compound & case & theory & remark & result \\
\hline
a regular As-As bond with added N near the interface of Al2O3 on As-terminated In0.5Ga0.5As(001) & 1.2 Å into the In0.5Ga0.5As from interface 1, the upper As-terminated (001) face of In0.5Ga0.5As against Al2O3 & HISS & one site in one model; includes a wider rearrangement of the stack; not checked against measurements & passivation reaction energy relative to N$_2$ molecules, with the Fermi level at In$_{0.5}$Ga$_{0.5}$As midgap (negative if exothermic) 1.31 eV; NH$_3$-based passivation reaction energy with 3/2 H$_2$ by-product (negative if exothermic), Fermi energy at mid-gap of In$_{0.5}$Ga$_{0.5}$As 2.54 eV \\
O-deficient site (V_O) with added N close to the a-HfO$_2$/a-In$_3$GaZn$_2$O$_8$ interface & 0.5 angstroms inside the In$_3$GaZn$_2$O$_8$ (amorphous) from interface 2 & HSE & one site in one model; the defect moves or rebonds away from this site; a lower structure may be missing; not checked against measurements & energy of reaction for passivation, atoms referenced to N$_2$ molecules, Fermi energy at midgap of a-In$_3$GaZn$_2$O$_8$ (negative = exothermic) 1.86 eV; reaction energy of passivation by NH$_3$ with release of 3/2 H$_2$, Fermi level at midgap of amorphous In$_3$GaZn$_2$O$_8$ (negative = exothermic) 2.97 eV \\
an O vacancy with added N near the interface of Si4O5N2 on Si(001) & 0.3 Å into the amorphous Si4O5N2 from interface 1 & HSE & one site in one model; not checked against measurements & reaction energy ΔE for passivation with a reservoir of N$_2$ molecules (Fermi level in the middle of the silicon band gap, negative when exothermic) -0.35 eV; energy of the passivation reaction consuming NH$_3$ and liberating 3/2 H$_2$, for a Fermi level in the middle of the Si gap (negative values exothermic) 0.77 eV \\
an O vacancy with added N near the interface of amorphous SiO2 on amorphous InGaZnO4 & 1.2 Å into the amorphous InGaZnO4 from interface 2 & HISS & one site in one model; includes a wider rearrangement of the stack; a lower structure may be missing; the defect moves or rebonds away from this site; an unsure charge correction; not checked against measurements & energy of reaction for passivation, atoms referenced to N$_2$ molecules, Fermi energy at midgap of a-InGaZnO$_4$ (negative = exothermic) 0.39 eV; reaction energy of passivation by NH$_3$ with release of 3/2 H$_2$, Fermi level at midgap of amorphous InGaZnO$_4$ (negative = exothermic) 1.62 eV \\